Calculated properties

Compound; Space group; System; Method; Remark; Result; expt.
SmCsSe2; R-3m, no. 166; -; AM05+U; -; "density of states within about 0.2 eV of the Fermi level 1.260 states/eV per atom; mean Fermi velocity 1.456 10⁵ m/s; spin polarisation near the Fermi level 63.45 %; largest spin moment on one atom 5.374 μB"; -
SnZn4Se5; I4/mmm, no. 139; 10 GPa; vdW-DF-C09; -; density of states within about 0.2 eV of the Fermi level 0.181 states/eV per atom; -
V2C (divanadium carbide); P-3m1, no. 164; -; DFT-PBEsol; -; density of states within about 0.2 eV of the Fermi level 0.534 states/eV per atom; -
CoPt6Ni; P4/mmm, no. 123; -; DFT-HSE06; -; "density of states within about 0.2 eV of the Fermi level 0.510 states/eV per atom; spin polarisation near the Fermi level 4.13 %; largest spin moment on one atom 2.462 μB"; -
In5N3As2; R3m; -; DFT (LDA); doubtful; density of states within about 0.2 eV of the Fermi level 0.109 states/eV per atom; -
BaAu2AlSn; P4/nmm, no. 129; 2 GPa; DFT-HSE06; -; density of states within about 0.2 eV of the Fermi level 0.392 states/eV per atom; -
BaYMn4P4; P4/mmm, no. 123; 1.5 GPa; DFT-r2SCAN; -; "density of states within about 0.2 eV of the Fermi level 0.384 states/eV per atom; spin polarisation near the Fermi level -7.00 %; largest spin moment on one atom 2.092 μB"; -
ZrRu2N; P4/nmm; -; DFT (LDA); -; "density of states within about 0.2 eV of the Fermi level 1.043 states/eV per atom; largest spin moment on one atom 0.003 μB"; -
Zr5Mn4Ru; P4/mmm, no. 123; -; DFT (LDA); doubtful; "density of states within about 0.2 eV of the Fermi level 1.131 states/eV per atom; spin polarisation near the Fermi level -32.70 %"; -
Mo5Ru2; C2/m; -; DFT-PBEsol; -; density of states within about 0.2 eV of the Fermi level 0.916 states/eV per atom; -
Mn3Ge; Pm-3m, no. 221; uniaxial strain ε = +1.5% along [001]; WC; -; "density of states within about 0.2 eV of the Fermi level 1.129 states/eV per atom; mean Fermi velocity 1.867 10⁵ m/s; spin polarisation near the Fermi level 61.89 %; largest spin moment on one atom 1.664 μB; magnetocrystalline anisotropy (positive for an easy axis) -0.031 meV/atom; magnetocrystalline anisotropy per volume (positive for an easy axis) -0.416 MJ/m³"; "unstrained Mn3Ge (D0_19, P63/mmc): ordered moment = 2.4 μB (for Mn, 77 K, composition Mn3.4Ge); unstrained Mn3Ge (D0_22, I4/mmm): magnetic anisotropy constant = 0.91 MJ/m³ (298 K)"
VMo5N3; P3m1; -; DFT-HSE06; -; density of states within about 0.2 eV of the Fermi level 0.406 states/eV per atom; -
Sc2CoAl; P4/mmm, no. 123; -; DFT (LDA); -; "density of states within about 0.2 eV of the Fermi level 0.684 states/eV per atom; mean Fermi velocity 3.482 10⁵ m/s; shear modulus (Hill average) 42.80 GPa; Young's modulus (Hill average) 112.9 GPa; elastic constant C11 152.2 GPa; elastic constant C12 92.53 GPa"; -
TaZnCd2In3; C2/m, no. 12; -; DFT-PBEsol; -; density of states within about 0.2 eV of the Fermi level 0.259 states/eV per atom; -
NiAs-type zirconium monotelluride; -; -; DFT-PBEsol; -; "density of states within about 0.2 eV of the Fermi level 0.328 states/eV per atom; shear modulus (Hill average) 66.04 GPa; Young's modulus (Hill average) 163.8 GPa; energy relative to the P-6m2 structure 53.37 meV/atom; Poisson's ratio (Hill average) 0.240; longitudinal speed of sound in a polycrystal 4.965 km/s"; -
FePd4Ni4; I4/mmm, no. 139; ε_biax = +1.5% in the (110) plane; DFT-PBEsol; -; "density of states within about 0.2 eV of the Fermi level 1.038 states/eV per atom; spin polarisation near the Fermi level -67.81 %; largest spin moment on one atom 3.097 μB; energy relative to the unstrained cell 3.563 meV/atom; mean in-plane stress, positive in tension 3.032 GPa"; -